Computed values

At the PBEsol on r²SCAN geometries level, an added Re atom in a-Ta$_{2}$N (inserted into the largest voids, then relaxed, average over sites) (remark: not checked against measurements; a learned potential made the glass) shows a solution energy with respect to elemental bulk Re of 0.39 eV. At the DD-PBE0 on r²SCAN geometries level, an added K atom in a-TiO$_{2}$ (q = +1, E$_{F}$ = E$_{g}$/2 above the VBM, average of the lowest-energy sites of all cells) (remark: not checked against measurements; a learned potential made the glass) shows a solution energy relative to a free K atom of -3.90 eV. According to DFT-r2SCAN, an added Mo atom in a-TaC (inserted into the largest voids, then relaxed, average over sites) (remark: not checked against measurements; a learned potential made the glass; the glass settled further at some sites) has a solution energy with respect to elemental bulk Mo of -0.38 eV. According to DFT-r2SCAN, aluminum-site iron (FeAl) in NiAl (space group Pm$\bar{3}$m, cubic) (remark: not checked against measurements) has an E$_{sol}$(Fe), μ_Fe = E$_{bulk}$(Fe), μ_Al = E$_{bulk}$(Al) of 1.40 eV. At the HSE06 on r²SCAN geometries level, an interstitial Mg atom in organosilicate glass (SiCOH) with 25% CH$_{2}$ bridges (total cell charge 0, mean over cells of the lowest-energy site) (remark: not checked against measurements; the glass is a bond-switching model) shows a solution energy relative to a free Mg atom of -0.61 eV. According to DFT-r2SCAN, interstitial Li in a-SiCN:H with 39 at.% H (total cell charge 0, mean over cells of the lowest-energy site) (remark: not checked against measurements; the glass is a bond-switching model; charge or spin leaves the guest in some cells; the glass settled further in some cells) has a solution energy with respect to elemental bulk Li of 0.20 eV and a solution energy relative to a free Li atom of -1.37 eV. According to r²SCAN+rVV10, one Ar atom in amorphous SiO$_{2}$ network (deepest energy well in a single cell, centered 3.28 Å from the closest atom of the undisturbed matrix, with a closest contact of 3.30 Å between Ar and O) (remark: not checked against measurements; a learned potential made the glass) has an insertion energy (from the gas phase, negative when bound) of -0.29 eV and a ΔZPE of dissolution of 0.01 eV. At the DFT-r2SCAN level, vacancy-trapped hydrogen in V (space group Im$\bar{3}$m, cubic) (H coordinated by 5 V, vacancy formation energy included, H referenced to gas-phase H$_{2}$) (remark: not checked against measurements; run without spin, though r2SCAN would give the crystal moments) shows a solution energy without ZPE correction of 1.81 eV and a zero-point-corrected energy of solution ΔE$_{sol}$ of 1.86 eV. According to r²SCAN+rVV10 on rescaled r²SCAN geometries, vacancy-trapped nitrogen in Pd (space group Fm$\bar{3}$m, cubic) (nitrogen uptake from NH$_{3}$ with H$_{2}$ evolution, at a site bordered by 5 Pd, counting the cost of creating the vacancy) (remark: not checked against measurements; run without spin, though r2SCAN would give the crystal moments) has a solution energy without ZPE correction of 3.19 eV and an energy of dissolution (r2SCAN ZPVE included) of 2.76 eV. At the r²SCAN on r²SCAN+rVV10 geometries level, one H2O molecule in amorphous Si$_{2}$N$_{2}$O network (deepest energy well in a single cell, centered 2.05 Å from the closest atom of the undisturbed matrix, with a closest contact of 1.91 Å between O and Si) (remark: not checked against measurements; a learned potential made the glass; for the intact gas, which may also react with the glass) shows an insertion energy (from the gas phase, negative when bound) of -0.43 eV. According to DFT-r2SCAN, H at a vacancy trap on the Nb sublattice of NbAl$_{3}$ (space group I4/mmm, tetragonal) (hydrogen absorbed from gaseous H$_{2}$ at a site bordered by 4 Al, counting the cost of creating the vacancy by moving one Nb to its elemental phase) (remark: not checked against measurements) has a solution energy without ZPE correction of 3.08 eV and a zero-point-corrected energy of solution ΔE$_{sol}$ of 3.08 eV. According to DD-PBE0 on r²SCAN geometries, an interstitial Na atom in organosilicate glass (SiCOH) with CH3:Si = 1:1 (q = +1, E$_{F}$ = E$_{g}$/2 above the VBM, average of the lowest-energy sites of all cells) (remark: not checked against measurements; the glass is a bond-switching model) has a solution energy relative to a free Na atom of -2.59 eV. According to RPBE on rescaled r²SCAN geometries, C at a vacancy trap on the Al sublattice of OsAl (space group Pm$\bar{3}$m, cubic) (C neighbouring 4 Os and 1 Al, vacancy creation included, C from CH$_{4}$ precursor giving off H$_{2}$, Al removed to its elemental phase) (remark: not checked against measurements) has a solution energy without ZPE correction of 5.15 eV and an energy of dissolution (r2SCAN ZPVE included) of 4.61 eV. At the PBEsol on r²SCAN geometries level, an added Zn atom in a-Si$_{3}$N$_{4}$ (total cell charge 0, mean over cells of the lowest-energy site) (remark: not checked against measurements; a learned potential made the glass; the guest binds to a flaw of the glass in some cells) shows a solution energy with respect to elemental bulk Zn of 0.64 eV and a solution energy relative to a free Zn atom of -0.94 eV. According to r²SCAN+rVV10 on r²SCAN geometries, an added Co atom in a-HfO$_{2}$ (q = +1, E$_{F}$ = E$_{g}$/2 above the VBM, average of the lowest-energy sites of all cells) (remark: not checked against measurements; a learned potential made the glass) has a solution energy with respect to elemental bulk Co of 0.92 eV and a solution energy relative to a free Co atom of -3.97 eV. According to DD-PBE0 on r²SCAN geometries, an added Mo atom in a-HfAl$_{2}$O$_{5}$ (total cell charge 0, mean over cells of the lowest-energy site) (remark: not checked against measurements; a learned potential made the glass; the glass settled further in some cells) has a solution energy relative to a free Mo atom of -0.73 eV.